crystal  space group  case  functional  remark  result
gaseous WCl3  -  name: tungsten trichloride  binary-encounter-Bethe (BEB) theory on Hartree-Fock orbitals with an ωB97M-V threshold  not checked against measurements; Hartree-Fock's electronic state may differ from DFT's  electron-impact ionization rate coefficient (Maxwellian electrons, kT = 2 eV) 3.8e-16 m³/s; electron-impact ionization rate coefficient (Maxwellian electrons, kT = 3 eV) 2.9e-15 m³/s; electron-impact ionization rate coefficient (Maxwellian electrons, kT = 5 eV) 1.9e-14 m³/s; electron-impact ionization rate coefficient (Maxwellian electrons, kT = 10 eV) 9.7e-14 m³/s
non-crystalline Ga-Zn oxide of metal composition Ga:Zn = 5:1  -  O atom (neighbours Ga at 1.79 Å (which has 4 O), Ga at 1.81 Å (5 O); 2.86 Å from the defect) at an O vacancy holding one H (charge -1; as H on metal; the missing O was bonded to 3 Ga; nearest metals Ga at 1.5 Å, Ga at 1.7 Å, Ga at 2.1 Å, Ga at 3.2 Å and Ga at 3.4 Å)  DFT (r2SCAN)  not checked against measurements; a learned potential made the glass; metals trap two of the electrons, and in HSE06 such forms are almost never as stable as charge +1; without the cell's charged background, about 0.2 eV higher per unit of positive charge; with the core hole its sign may differ  initial-state O 1s binding-energy shift (relative to its element's mean in the defect-free film) -1.01 eV; initial-state O 1s binding-energy shift (relative to the same atom without the defect) -1.04 eV
missing O atom near the interface of amorphous Al2O3 with amorphous InGa3Zn2O8  -  3.9 Å from interface 2 in a-InGa3Zn2O8, coordinated by 2 Ga and 1 Zn  TASK  one site in one model; a lower structure may be missing; the same calculation in HSE06 missed its lab check  effective correlation energy U (charge +1) -1.23 eV
amorphous In-Ga-Zn-O (In:Ga:Zn = 2:1:2)  -  Zn atom (bonded to 4 O at 1.88 to 2.13 Å), quenched sample no. 1, free of defects  LAK on r²SCAN geometries  such values missed their lab check; a learned potential made the glass; the sign means little, as η is near 1  quadrupole coupling C_Q of ⁶⁷Zn 41.8 MHz
freestanding (101)-oriented tetragonal Hf0.5Zr0.5O2 (P42/nmc) thin film with a thickness of 6 cation layers  -  indexed on a 3.6 × 3.6 × 5.2 Å cell, Hf and Zr in alternate planes, bare, doped with 1 Sr for Hf and 1 O vacancy per 45 Å² cell, dopants in the outermost cation layer  PBEsol on r²SCAN+rVV10 geometries  the same calculation in r2SCAN+rVV10 missed its lab check; the doped film is only metastable; the doped film is only metastable with the dopants in the middle  segregation energy from the film's middle (negative if favorable) -3.005 eV per Sr
interstitial H near the interface of Si0.5Ge0.5 on Si(001) with the Si0.5Ge0.5 coherently strained  -  0.0 Å into the Si from interface 1, bonded to 1 Ge + 1 Si at charge +1, bonded to 1 Si at charge -1  hybrid DFT (HSE06)  one site in one model; one charge is only metastable; this method missed its lab check; includes rebonding  vertical level above valence band of Si0.5Ge0.5 (charge -1 to 0) -0.17 eV; relaxation energy after the vertical transition (charge -1 to 0) 0.15 eV; mass-weighted displacement ΔQ between the charge states (0/-1) 6.8 amu^½ Å
aqueous cleavage of the Si-O bond of SiH2(SiH3)-OH (a cluster model of silicon) by HF with H3O⁺  -  associative reaction path, 1 M etchant as a preformed complex, 3 added explicit waters  LC-ωPBE-D3(BJ)/SMD//B3LYP-D4  this method missed its lab check  Gibbs energy barrier at 25 °C (largest rise from the reactants or any minimum reached first) 45.9 kJ/mol; log10 of the Eyring rate per bond in s⁻¹ (25 °C, 1 mol/L of preassociated etchant) 4.8
a-InGaZnO4 cooled at a rate of 270 × 10¹² K/s  -  Ga atom (with a share of the trapped electrons; neighbours O at 1.87, 1.93 and 2.06 Å; nearest metal In at 2.85 Å; 1.55 Å from the defect) at an O vacancy (charge 0; the missing O was bonded to 2 In, 1 Ga and 1 Zn; nearest metals Ga at 1.5 Å, Zn at 2.2 Å, In at 2.3 Å, In at 2.8 Å and Ga at 3.3 Å)  DFT (r2SCAN)  a learned potential made the glass  gain of s electrons in the atom's sphere (relative to the same atom without the defect) 0.11
tetragonal ZrO2:Si (P42/nmc, Si at 12.5% of cations)  -  zero external stress, random alloy modelled by one Zr28Si4O64 SQS  DFT (LDA)  the same calculation in r2SCAN+rVV10 missed its lab check; the monoclinic phase is strongly distorted; a more distorted form of the stress-free monoclinic phase is lower; the tetragonal cell is distorted, and is tetragonal only on average  energy relative to the monoclinic phase -66.8 meV per formula unit
gas-phase dissociative ionization e⁻ + V(O)Me3 → VMe3 + O⁺ + 2 e⁻  -  -  ωB97M-V//ωB97X-D3(BJ)  not checked against measurements; unsure, as CCSD(T) disagrees  thermochemical threshold energy at 0 K 20.05 eV
gas-phase reaction TaF4(NMe2) → TaF4 + NMe2  -  -  a collision-limit estimate on ωB97M-V//PBE0-D3(BJ)  not checked against measurements  log10 of an upper bound on the high-pressure rate constant in s⁻¹ (200 °C) -19.4; log10 of an upper bound on the high-pressure rate constant in s⁻¹ (300 °C) -12.6; log10 of an upper bound on the high-pressure rate constant in s⁻¹ (400 °C) -7.9
RuAl  Pm-3m  Mg on Ru's site at the top of the slip by [001] on (110)  RPBE on r²SCAN geometries  not checked against measurements; the straight path's top, though a path that relaxes sideways is lower  segregation energy (on the site nearest the fault plane, negative if bound) -0.334 eV